Calculated properties

When an In atom (neighbours O at 2.04, 2.10, 2.15, 2.19 and 2.27 Å; nearest metal Ga at 3.21 Å) in a-InGaZnO4 (cooling rate 270 K/ps) (defect-free, quenched sample 3) is calculated with r2SCAN meta-GGA (remark: not checked against measurements; a learned potential made the glass), the initial-state contribution to the In 1s binding energy shift from the average over In atoms in the defect-free film is 0.49 eV.